- aqueous-phase Si–N bond cleavage by H2O in the silicon nitride model cluster SiF3-NHSi(NH2)3, 3 further explicit waters, in pure water, associative path: r2SCAN-D4/SMD//B3LYP-D4 (remark: this method missed its lab check; in ωB97M-V/SMD it lies below a neighboring minimum, so is no barrier from that side) G_rel of the 2nd TS (H transfer, 25 °C, reference: reactants at infinite separation) -3.3 kJ mol⁻¹
- SiBr2N(CH3)2/MoSi2(110) (tetragonal phase, Mo/Si-terminated): rev-vdW-DF2 (remark: some starts fell apart, so it may be short-lived) adsorbate net charge from Bader charge analysis -0.42 e, Δφ on adsorption at 1.25 nm² per adsorbate 0.14 eV, largest harmonic frequency of the adsorbed species 3048 cm⁻¹
- SiH4* dissociation into SiH3* + H* on the Mo(321) surface at an acac coverage of 1.8 nm⁻², 1.67 nm² cell, acac: acetylacetonate: r2SCAN+rVV10//rev-vdW-DF2 (remark: the same calculation in rev-vdW-DF2 missed its lab check on clean surfaces' barriers; the layer has a lower arrangement that the search missed; the clean surface's value is doubtful; the clean surface's cell may differ in width) ΔE_TS relative to the clean surface (gas-phase reference for both) 0.61 eV
- protonolysis reaction Ti(NH2)2Cl2(g) + NH3(g) → Ti(NH2)3Cl(g) + HCl(g): ωB97X-D3(BJ) entropy of the singlet transition state relative to the separated reactants at 298 K and 1 bar -149.8 J/(mol K), ZPVE term in the enthalpy barrier for the singlet channel with respect to infinitely separated reactants -4.3 kJ mol⁻¹
- otherwise H-covered Si(001)-2×1, reaction SnH2* → Sn* + H2(g) (elimination from an adsorbed fragment; the group's H leaves with one of its own H atoms) bridging the two atoms of one dimer (Si and Si), 2.36 nm² cell: r2SCAN+rVV10 (remark: not checked against measurements) reaction energy to the separated products 0.34 eV
- CH2OH adsorbed on Rh(211) precovered with 1.7 hfac per nm², 1.78 nm² cell, hfac: hexafluoroacetylacetonate: rev-vdW-DF2 (remark: this method missed its lab check on clean surfaces; the layer has a lower arrangement that the search missed; the search may have missed a lower arrangement of the layer; the clean surface's cell may differ in width) shift in adsorption energy vs. the clean surface (positive if weaker) -0.14 eV
- a-In-Ga-O (cation ratio In:Ga = 3:1), O atom (bonded to 3 In and 1 Ga; 2.96 Å from the defect) at an O vacancy holding one H (charge +1; as H on metal; the missing O was bonded to 4 In; nearest metals In at 2.0 Å, In at 2.2 Å, In at 2.4 Å, In at 2.6 Å and In at 3.3 Å): LAK on r2SCAN geometries (remark: such values missed their lab check; a learned potential made the glass) ¹⁷O QCC (C_Q) -1.41 MHz
- clean Cu(100), C atom (in C5H5; bonded to H and 2 C, and to 2 Cu of the surface) of reacted MgCp2 (split into C5H5Mg (on Cu) and C5H5 (on Cu)), coverage 0.99 per nm²: r2SCAN ΔSCF on r2SCAN+rVV10 geometries (remark: its lab check passed, but had no case like this; other products may be lower) C 1s core-level binding energy relative to E_F (calibrated against one experimental peak) 284.29 eV
- zinc-blende InP (F-43m), interstitial Al, in the lowest form on its migration path: r2SCAN (remark: a rival form or path lies close; this method missed its lab check) diagonal component of the isotropic elastic dipole tensor, P_11 = P_22 = P_33 (charge state +1, E_F at VBM, positive for lattice expansion) 9.8 eV
- a free-standing (-111) film of 6 cation layers cut from monoclinic (P21/c) Hf0.5Zr0.5O2, Hf and Zr in alternate planes, bare, doped with 1 N for O and 1 F for O per 44 Å² cell, dopants in the outermost cation layer: r2SCAN+rVV10 (remark: not checked against measurements) mean bond-vector displacement upon doping in cation plane 1 from the face nearest the dopants 0.14 Å, mean bond-vector displacement upon doping in cation plane 2 from the face nearest the dopants 0.04 Å, mean bond-vector displacement upon doping in cation plane 3 from the face nearest the dopants 0.01 Å, mean bond-vector displacement upon doping in cation plane 4 from the face nearest the dopants 0.00 Å, mean bond-vector displacement upon doping in cation plane 5 from the face nearest the dopants 0.00 Å, mean bond-vector displacement upon doping in cation plane 6 from the face nearest the dopants 0.00 Å
- clean AlAs(110) surface, reaction H2Se(g) → SeH* + H* (dissociative adsorption; SeH goes to the Al atom and H to the As atom) at two bonded surface atoms (bare Al and bare As), 1.36 nm² cell: HSE06-D3(BJ)//r2SCAN+rVV10 (remark: not checked against measurements) binding energy of the reactant to the surface (negative if bound) -1.22 eV, ΔE from reactants at infinite separation to product -1.53 eV
- InGaZnO4 in the amorphous state, O atom (bonded to 2 In and 1 Ga; 2.96 Å from the defect) at an O vacancy with one H 4.2 Å away (charge -1; as H on metal; the missing O was bonded to 2 In, 1 Ga and 1 Zn; the metals nearest to the vacant site are In at 1.6 Å, In at 2.0 Å, Zn at 2.2 Å, Ga at 3.3 Å and Ga at 3.4 Å): HSE06 on r2SCAN geometries (remark: such values missed their lab check; a learned potential made the glass; metals trap two of the electrons, and in HSE06 such forms are almost never as stable as charge +1) ¹⁷O QCC (C_Q) 6.30 MHz
- one nitrogen atom incorporated on the zirconium sublattice of ZrSi2 at 4.6 Å below the silicon-terminated (021) face, axes c < a < b, N relaxes off the site: rev-vdW-DF2 shortest N–Zr distance 2.29 Å
- hexagonal La2O3 (P-3m1), Cu on La's site, charge +2, spin 1, about C1 symmetry, nucleus: O with 3 La at 2.28 to 2.36 Å, 3.23 Å from the atom with the most spin: PBEsol on HSE06 geometries (remark: a lower, rearranged state exists) Fermi contact hyperfine coupling a_iso of ¹⁷O -3.46 MHz, anisotropic part b of the ¹⁷O hyperfine interaction (A∥ = a_iso + 2b) -7.77 MHz, e²qQ/h for ¹⁷O -2.55 MHz, net spin within the atom's Voronoi cell 0.141 electrons
- a 2-atom Fe cluster on monolayer h-BN, lowest form found, unreacted with the surface: r2SCAN+rVV10 (remark: this method missed its lab check) E_b = [n E_adatom/slab − E_cluster/slab − (n − 1) E_slab]/n 0.82 eV, detachment energy of one atom to an isolated adatom 1.64 eV, E_form per atom (vs. bulk metal) 3.68 eV, per-atom atomization energy of the supported cluster, to free atoms and the bare surface 1.20 eV
- monoclinic HfO2 (P21/c), S on O's site next to W on Hf's site, charge 0, spin 1, on the O site with 3 Hf at a mean 2.08 Å, about C1 symmetry, nucleus: W with 6 O at 2.07 to 2.18 Å and 1 S at 2.28 Å, part of the defect and with the most spin: HSE06 (remark: transition-metal guests' couplings missed their lab check; much of the isotropic part may be the PAW potential's error; the PAW potential made test molecules' isotropic parts too large; the orbital term is left out, and may be large; the isotropic part lacks core polarization; in a test radical the isotropic part was over 25% off the all-electron value) A_iso(¹⁸³W) -162 MHz
- unpassivated diamond (100) 2×1 with symmetric dimers, O atom (in C5H7O2; bonded to C, and to C of the surface) of reacted acetylacetone (enol) (split into C5H7O2 (on C) and H (on C)), coverage 0.99 per nm²: HSE06 ΔSCF on r2SCAN+rVV10 geometries (remark: not checked against measurements; other products may be lower) O 1s binding energy shift relative to O bonded to C in gas-phase acetylacetone 0.74 eV
- polar orthorhombic Hf0.25Zr0.75O2 (space group 29) with cation-site La at 12.5% and compensating O vacancies on 3.12% of the O sublattice, stress-free, one quasi-random Zr21Hf7La4O62 cell, uniform polarization reversal with oxygen crossing the cation planes, through Pbcm: HSE06 on r2SCAN+rVV10 geometries (remark: the polar phase is strongly distorted; includes an atom's hop to another site) theoretical VBM–CBM gap (at the transition state) 4.6 eV
- SiH3 on Cp-covered CoSi(100) (mixed Co/Si termination, initially 1.9 Cp ligands per nm²), 1.56 nm² cell: rev-vdW-DF2 (remark: this method missed its lab check on clean surfaces; the clean surface's cell may differ in width) shift in adsorption energy vs. the clean surface (positive if weaker) -0.08 eV
- Pd diffusion along the Σ7 (21-30)[0001] symmetric tilt grain boundary in hcp Ru: RPBE (remark: the same calculation in r2SCAN missed its lab check; may depend on the cell's width) activation energy difference relative to bulk diffusion, along the easiest direction -1.67 eV, lowest grain-boundary diffusion activation energy relative to bulk, including the segregation energy -2.46 eV
- α-Al2O3 (R-3c), C on O's site next to Hf on Al's site, charge 0, spin 1/2, about C1 symmetry, nucleus: O with 4 Al at 1.86 to 1.97 Å, 2.63 Å from the atom with the most spin: HSE06 ¹⁷O A-tensor eigenvalue of smallest magnitude -19.1 MHz, ¹⁷O HFC principal value A_ii (second largest in magnitude) -19.1 MHz, ¹⁷O HFC principal value A_ii (greatest in magnitude) -35.5 MHz, core contribution to the ¹⁷O Fermi contact term 3.97 MHz
- clean Ti(0001), ordered monolayer of the amine C4H11N (R-NH2 → RNH2*, R = butyl), 3.85 molecules per nm², 2 per cell: rev-vdW-DF2 (remark: this kind of calculation missed its lab check; r2SCAN+rVV10's magnetism here may be an artefact; without spin, though the layer may be magnetic) ML thickness (top atom of uncoated substrate to top atom of film, leaving out H) 5.6 Å
- m-zirconia, Ti–O complex (Ti_{Zr}–O_{i}), charge -2: r2SCAN net atomic charge from Bader analysis for one O atom 2.3 Å from the center of the defect -1.32 e, net atomic charge from Bader analysis for one O atom 2.9 Å from the center of the defect -1.29 e, net atomic charge from Bader analysis for one O atom 3.0 Å from the center of the defect -1.19 e, net atomic charge from Bader analysis for one O atom 3.2 Å from the center of the defect -1.36 e, 2-atom average of the O net atomic charge (Bader) at 3.4 Å from the defect center -1.34 e, net atomic charge from Bader analysis for one O atom 3.6 Å from the center of the defect -1.33 e
- vacant O site near the boundary between HfO2 and GaN(0001), 4.7 Å into the amorphous HfO2 from interface 2, the N face, (000-1), of GaN against HfO2, at a site bonded to 3 Hf: HSE06 (remark: one site in one model) net spin moment of the cell at charge +2 0.00 Bohr magnetons, d(Hf–Hf), shortest across the vacancy in the +2 charge state 3.85 Å
- saddle point for the gas-phase Hf(NH2)Cl3 + NH3 → Hf(NH2)2Cl2 + HCl protonolysis reaction, singlet path: ωB97X-D3(BJ) length of the developing hydrogen–chlorine bond 1.29 Å, Mayer bond order of the developing hydrogen–chlorine bond 0.95
- N-terminated rock-salt TaN(111) / Al-terminated θ-CuAl2(110) junction, listed from the bottom up, matched at 7:3 surface cells, strained by up to 1.6%, each crystal's close-packed rows turned from the last one's by 17°: RPBE (remark: the same calculation in r2SCAN missed its lab check; an idealized interface; a layer is distorted or partly rebuilt; counted to the lower form of the bare face) W_ad (CuAl2 on TaN) 0.61 J/m²
- adsorbed SiH4 on Si-terminated TaSi2(10-12) carrying 9.2 pre-adsorbed Cl per nm², 1.53 nm² cell: rev-vdW-DF2 (remark: this method missed its lab check on clean surfaces; the surface itself rearranges; an adsorbed state may be short-lived; the layer has a lower arrangement that the search missed; may include a further rebuilding of the surface; the layer is metastable) surface binding energy of the adsorbate, E_b (negative if bound) -0.21 eV
- La substituting for Ta in amorphous Cu50Ta50, mean over sites: r2SCAN (remark: a learned potential made the glass) q_Bader(La) 0.81 e, volume assigned to lanthanum by Bader partitioning of the charge density 19.5 Å3, magnetic moment of La 0 Bohr magnetons, shortest interatomic distance from La 2.67 Å
- hexagonal gallium nitride, Pb substituting for Ga (PbGa), charge -1, no free-carrier scattering, averaged over directions: r2SCAN + T-matrix and Boltzmann transport (remark: this method missed its lab check on dopants that give free carriers; the defect's scattering is probably a little low; rough, as it's largely extrapolated to long waves) phonon heat conductivity for 1 × 10²¹ defects per cubic centimeter at 300 K 22.1 W/(m K)
- CH3NC(CH3)NCH2 on Al-terminated NiAl(100): detailed balance with unit sticking on RPBE//rev-vdW-DF2 (remark: the same calculation in rev-vdW-DF2 missed its lab check on binding energies) lg(k_des/s⁻¹) at T = 200 °C -11.4, lg(k_des/s⁻¹) at T = 300 °C -6.0, lg(k_des/s⁻¹) at T = 400 °C -2.2
- the gas-phase protolysis Cu(dmap)2 + CH3OH → Cu(CH3O)(dmap) + Hdmap, Hdmap: 1-dimethylamino-2-propanol, dmap: 1-dimethylamino-2-propoxide: ωB97X-D3(BJ) entropy of activation at 298 K and 1 bar (doublet pathway, from separated reactants) -176.8 J/(mol K), ΔE_ZPE (doublet TS minus separated reactants) -1.2 kJ mol⁻¹
- Ga_Si substitutional defect near the Si3N4/GaN interface, polar-face model, 1.7 Å into the amorphous Si3N4 from interface 1, the Ga face, (0001), of GaN against Si3N4, at a site bonded to 4 N: TASK (remark: one site in one model; involves a charge at which the stack's own anions bond to each other; the same calculation in HSE06 missed its lab check) disproportionation energy U_eff for 2 D^q → D^(q+1) + D^(q−1), q = 0 0.71 eV